Calculated properties

Calculations on ordered Sn0.25Ge0.25Si0.5 in I-42d with r²SCAN yield a volume of 24.1 Å^3/atom. With r²SCAN+U, we obtain for CaMnSnO4 in Imma a density of states effective mass for electrons of 0.38 m0, an effective conduction band density of states (300 K) of 5.9e+18 cm⁻³, an energy distance to the next-lowest conduction band with the same spin orientation of 1.93 eV, a hole effective mass mh* of 4.0 m0, a DOS effective mass m*_DOS (holes) of 6.7 m0 and an effective density of states at the valence band edge at 300 K of 4.4e+20 cm⁻³. With r²SCAN, we obtain for Ti3W2O12 in Pbcn a C11 of 74.3 GPa, a C12 of 27.7 GPa, a C13 of 29.2 GPa, a C22 of 135 GPa, a C23 of 71.8 GPa and a C33 of 132 GPa. Calculations on libethenite-type zinc hydroxide phosphate with r²SCAN shifted to the HSE06 gap yield an index of refraction for a-polarized light (589 nm) of 1.66, a refractive index at 589 nm for light polarized along b of 1.67 and a real part of the refractive index for E ∥ c at 589 nm of 1.66. Measurements on Zn2(PO4)(OH) (tarbuttite, P-1) find a refractive index of 1.713 (at 589 nm, greatest principal value). Measurements on Zn2(PO4)(OH) (phase not stated) find a refractive index of 1.66 (at 589 nm, least principal value).